Computed values

Q: What does DFT-PBEsol give for the (010) face of Bi4Ga4CdS [R3m, no. 160] (4.4 Å thin film)?
A: The ionization energy is 4.56 eV.

Q: What does sX-LDA give for the (110) face of Sn2Pb2SSe3 [P4mm, no. 99] (14.9 Å thin film)?
A: The electron affinity is 3.90 eV.

Q: What does DFT-PBEsol give for V4Se3S [Pm, no. 6]?
A: The reflectance at 589 nm is 53.01 %, the refractive index at 589 nm is 3.348, the refractive index at 193 nm is 1.940 and the extinction coefficient at 193 nm is 2.450.

Task: estimate the TM result for a tantalum substitutional on uranium in MoUB4 [Cmmm, no. 65] (1 out of 4) (remark: doubtful).
Answer: net spin moment of the cell 1.508 μB

Task: estimate the DFT-HSE06 result for Al8C2S5O3 [P1, no. 1].
Answer: energy of formation -1.38 eV/atom

Task: estimate the DFT-r2SCAN result for an antimony substitutional on germanium in potassium germyl [P21/m, no. 11] (1 out of 6) (remark: doubtful: two programs disagree under PBEsol).
Answer: net spin moment of the cell 1 μB

Q: What does DFT-HSE06 give for Sr substituting for Na in NaAg2AlF6 [R-3] (1 in 4) (remark: doubtful: it includes the strain energy of another functional's geometry)?
A: The substitution energy is -1.21 eV.

Q: What does DFT-HSE06 give for a neutral gallium vacancy defect (site 3 of 3) in Ga3BN2As2 [Cm, no. 8] (periodic cell with 32 atoms)?
A: The density of states within about 0.4 eV of the Fermi level is 0.084 states/eV per atom.